Calculated properties

Compound, Space group, Functional, B0 [GPa]
monoclinic NbWCo₃, "Cc, #9", PET-OMat-S (machine-learned potential), 229
monoclinic Al₅BNP₃As₂, "Pm, #6", PET-OMAD-S (machine-learned potential), 92
monoclinic Ge₆Se₅Te, "C2/m, #12", MACE-MPA-0 (machine-learned potential), 33
rhombohedral TiMoS₃Se, "R3m, #160", rVV10, 51